- Hf₂TiC₃(010) surface [Immm], 4.5 Å thick film: GGA-PBEsol (remark: doubtful: the k-mesh, or the interpolation on it, may be too coarse) N(E) within ~0.2 eV of EF 0.131 states/eV per atom
- Ti₂Ag(001) surface [I4/mmm], 11.9 Å thick film: DFT-LDA N(E) within ~0.2 eV of EF 1.590 states/eV per atom
- CeLaAl₂Si₂ [Imm2]: GGA-PBE (remark: doubtful) N(E) within ~0.2 eV of EF 1.435 states/eV per atom
- CsCl-type TaW(110) surface, 13.8 Å thick film: GGA-PBE N(E) within ~0.2 eV of EF 0.832 states/eV per atom